Q: What does r2SCAN on r2SCAN+rVV10 geometries give for a surface Ni atom (bonded to 6 Al and 4 Ni, and to I of the adsorbate; 0.2 Å below the adsorbate-free surface's top heavy atom; one of 6 alike) beside reacted SiI4 (split into Si (on Al and Ni) and 4 × I (on Al and Ni)) on bare NiAl(110) surface (coverage 1.08 per nm²) (remark: other products may be lower)?
A: The Ni Bader charge (ground state) is -1.60 e, the QTAIM charge of Ni in the presence of the core hole, including the hole's charge is -0.79 e and the range of initial-state Ni 2p3/2 core-level shifts among like atoms (max − min) is 0.09 eV.

Task: estimate the r2SCAN on r2SCAN+rVV10 geometries result for a surface Ni atom (bonded to 4 Si, and to O of the adsorbate; 0.1 Å above the adsorbate-free surface's top heavy atom) beside intact adsorbed EtCOOH on bare NiSi(010), in the setting Pnma, whose b is the shortest axis (coverage 0.89 per nm²) (remark: the thin slab distorts; the surface is metastable, as it has a lower form; at best metastable, as a reacted form is lower; a bond of the surface opens).
Answer: Ni Bader charge (ground state) -0.29 e and QTAIM charge of Ni in the presence of the core hole, including the hole's charge 0.06 e